DFT results

| Crystal | Symmetry | Theory | E_form [eV atom⁻¹] |
|---|---|---|---|
| Cd7Si3Se13 | R3 | r²SCAN+rVV10 | -0.52 |
| Ru2GdSb | Fm-3m | DFT (r2SCAN) | -0.39 |